Computed values

CuInMo$_2$O$_8$ in C2/c
functional: r2SCAN meta-GGA
mean Bader charge (Cu): 1.06 e
mean Bader charge (In): 2.06 e
mean Bader charge (Mo): 2.79 e
mean Bader charge (O): -1.09 e

Na$_2$NiCl$_2$F$_2$ in C2/m
functional: r2SCAN+U
mean Bader charge (Na): 0.90 e
mean Bader charge (Ni): 1.32 e
mean Bader charge (Cl): -0.73 e
mean Bader charge (F): -0.83 e

Cs2NaLuAs2 in Ibam
functional: r2SCAN+rVV10
mean Bader charge (Cs): 0.69 e
mean Bader charge (Na): 0.80 e
mean Bader charge (Lu): 1.65 e
mean Bader charge (As): -1.91 e

LaPdAl$_4$ in Cmcm
functional: r2SCAN meta-GGA
mean Bader charge (La): 1.23 e
mean Bader charge (Pd): -3.45 e
mean Bader charge (Al): 0.56 e

CuPuZrS4 in Imma
functional: r2SCAN meta-GGA
mean Bader charge (Cu): 0.63 e
mean Bader charge (Pu): 1.80 e
mean Bader charge (Zr): 2.13 e
mean Bader charge (S): -1.14 e

TiV$_5$Mo$_2$ in I4/mmm
functional: r2SCAN meta-GGA
mean Bader charge (Ti): 0.91 e
mean Bader charge (V): 0.24 e
mean Bader charge (Mo): -1.07 e

RbPbVO$_5$ in C2/c
functional: r2SCAN meta-GGA
mean Bader charge (Rb): 0.87 e
mean Bader charge (Pb): 2.21 e
mean Bader charge (V): 2.27 e
mean Bader charge (O): -1.07 e

SrPu(BO3)2 in R-3
functional: r2SCAN+U
mean Bader charge (Sr): 1.69 e
mean Bader charge (Pu): 2.59 e
mean Bader charge (B): 2.41 e
mean Bader charge (O): -1.52 e